First-principles data

LaMoO₄ (C2/c, No. 15)
functional: PBEsol+DMFT
largest screened d-shell local moment in the paramagnetic phase: 0.839 μ_B
largest unscreened (instantaneous) d-shell local moment: 1.637 μ_B
quasiparticle mass renormalisation: 3.228

SrAu₂GeO₄ (I222, No. 23), under uniaxial strain of -3% in the [010] direction
functional: HSE06
mean atomic volume: 16.8 Å³/atom

PdCo₂Sn₄ (C2/m, No. 12), under biaxial strain of -0.8% in the (100) plane
functional: HISS
calculated VBM–CBM gap: 0.00 eV

Ba₂LaSbO₆ (P4/mmm, No. 123)
functional: TPSS
remark: doubtful: it includes the strain energy of another functional's geometry
formation energy from the elements: -2.44 eV per atom